{"compound": "YZrZn2", "space_group": "P4/mmm", "method": "DFT (r2SCAN)", "electrical resistivity at 300 K [micro-ohm cm]": 58.4}
{"compound": "SrAu2Zn", "space_group": "R-3m", "system": "with the lattice vectors of SrRh2Zn", "method": "DFT (r2SCAN)", "electrical resistivity at 300 K [micro-ohm cm]": 11.6}
{"compound": "YPdAuAg", "space_group": "I-4m2", "method": "DFT (PBEsol)", "electrical resistivity at 300 K [micro-ohm cm]": 10.5}
{"compound": "VTaNb", "space_group": "P3m1", "method": "DFT (PBEsol)", "electrical resistivity at 300 K [micro-ohm cm]": 31.8}
{"compound": "HfTiPd4Al2", "space_group": "P-6m2", "method": "DFT (r2SCAN)", "electrical resistivity at 300 K [micro-ohm cm]": 30.7}
{"compound": "WMoIrRh", "space_group": "Pmmm", "method": "DFT (PBEsol)", "electrical resistivity at 300 K [micro-ohm cm]": 7.0}
{"compound": "Ta3Ir", "space_group": "Pm-3n", "method": "DFT (PBEsol)", "electrical resistivity at 300 K [micro-ohm cm]": 21.4}
{"compound": "Nb2Mo3", "space_group": "I4/mmm", "method": "DFT (r2SCAN)", "electrical resistivity at 300 K [micro-ohm cm]": 5.3}
{"compound": "Ti4C2PSe", "space_group": "P-6m2", "method": "DFT (PBEsol)", "electrical resistivity at 300 K [micro-ohm cm]": 25.5}
{"compound": "IrPt7", "space_group": "Fm-3m", "method": "DFT (PBEsol)", "electrical resistivity at 300 K [micro-ohm cm]": 12.1}
{"compound": "SrZnGa", "space_group": "Imm2", "method": "DFT (PBEsol)", "electrical resistivity at 300 K [micro-ohm cm]": 45.0}
{"compound": "TaNb2Mo5", "space_group": "I4/mmm", "system": "with the lattice vectors of TaW2Mo5", "method": "DFT (r2SCAN)", "electrical resistivity at 300 K [micro-ohm cm]": 4.3}
{"compound": "ScLaZnIn", "space_group": "F-43m", "method": "DFT (r2SCAN)", "electrical resistivity at 300 K [micro-ohm cm]": 60.1}
{"compound": "Sc4ZrN4", "space_group": "I4/m", "method": "DFT (r2SCAN)", "electrical resistivity at 300 K [micro-ohm cm]": 27.1}
{"compound": "Sc2CuGa3", "space_group": "P3m1", "method": "DFT (PBEsol)", "electrical resistivity at 300 K [micro-ohm cm]": 20.0}
{"compound": "zirconium monosilicide", "space_group": "Cmcm", "expt.": "ZrSi (phase not stated): resistivity = 49.4 μΩ cm (293 K)", "method": "DFT (PBEsol)", "electrical resistivity at 300 K [micro-ohm cm]": 27.3}